Computed values

triclinic KCuP3O9 (space group P1) by r²SCAN+U -> ⟨q_Bader⟩(K) 0.91 e, ⟨q_Bader⟩(Cu) 1.41 e, ⟨q_Bader⟩(P) 3.86 e, ⟨q_Bader⟩(O) -1.55 e
orthorhombic La3Si4 (space group Immm) by r2SCAN -> ⟨q_Bader⟩(La) 1.27 e, ⟨q_Bader⟩(Si) -0.95 e
monoclinic PdN2F2 (space group C2/m) by r²SCAN+rVV10 -> ⟨q_Bader⟩(Pd) 1.17 e, ⟨q_Bader⟩(N) 0.00 e, ⟨q_Bader⟩(F) -0.58 e
Ba6Y2PtRu3O18 (space group P3m1) by r2SCAN -> ⟨q_Bader⟩(Ba) 1.61 e, ⟨q_Bader⟩(Y) 2.19 e, ⟨q_Bader⟩(Pt) 1.57 e, ⟨q_Bader⟩(Ru) 1.98 e, ⟨q_Bader⟩(O) -1.20 e
KHg(HF2)F4 (space group P-1) by r2SCAN -> ⟨q_Bader⟩(K) 0.93 e, ⟨q_Bader⟩(Hg) 1.92 e, ⟨q_Bader⟩(H) 0.73 e, ⟨q_Bader⟩(F) -0.60 e
tetragonal ScMn4Si2 (space group P4_2/mnm) by r2SCAN -> ⟨q_Bader⟩(Sc) 1.60 e, ⟨q_Bader⟩(Mn) 0.16 e, ⟨q_Bader⟩(Si) -1.11 e
rhombohedral RbPt2S3 (space group R-3m) by r2SCAN -> ⟨q_Bader⟩(Rb) 0.84 e, ⟨q_Bader⟩(Pt) 0.27 e, ⟨q_Bader⟩(S) -0.46 e
tetragonal LaHfPd2 (space group P4/mmm) by r2SCAN -> ⟨q_Bader⟩(La) 1.19 e, ⟨q_Bader⟩(Hf) 1.71 e, ⟨q_Bader⟩(Pd) -1.45 e
tetragonal SrHfTaIr2 (space group I-4m2) by r2SCAN -> ⟨q_Bader⟩(Sr) 1.36 e, ⟨q_Bader⟩(Hf) 1.54 e, ⟨q_Bader⟩(Ta) 1.14 e, ⟨q_Bader⟩(Ir) -2.02 e
orthorhombic TmZn3 (space group Pnma) by r2SCAN -> ⟨q_Bader⟩(Tm) 1.54 e, ⟨q_Bader⟩(Zn) -0.51 e
LaMn4Ge6 (space group Cm) by r2SCAN -> ⟨q_Bader⟩(La) 1.53 e, ⟨q_Bader⟩(Mn) 0.39 e, ⟨q_Bader⟩(Ge) -0.52 e
orthorhombic thallium fluoroberyllate (space group Pnma) by r2SCAN -> ⟨q_Bader⟩(Tl) 0.89 e, ⟨q_Bader⟩(Be) 1.78 e, ⟨q_Bader⟩(F) -0.89 e
monoclinic K2ThCl8 (space group C2/m) by r²SCAN+rVV10 -> ⟨q_Bader⟩(K) 0.88 e, ⟨q_Bader⟩(Th) 2.63 e, ⟨q_Bader⟩(Cl) -0.55 e
Ba3Sc2S6 (space group I4/mmm) by r²SCAN+rVV10 -> ⟨q_Bader⟩(Ba) 1.51 e, ⟨q_Bader⟩(Sc) 1.81 e, ⟨q_Bader⟩(S) -1.36 e
tetragonal Cs2IF (space group P4/nmm) by r²SCAN+rVV10 -> ⟨q_Bader⟩(Cs) 0.85 e, ⟨q_Bader⟩(I) -0.81 e, ⟨q_Bader⟩(F) -0.88 e
monoclinic Ba8IrO2 (space group C2/m) by r²SCAN+rVV10 -> ⟨q_Bader⟩(Ba) 0.63 e, ⟨q_Bader⟩(Ir) -2.05 e, ⟨q_Bader⟩(O) -1.48 e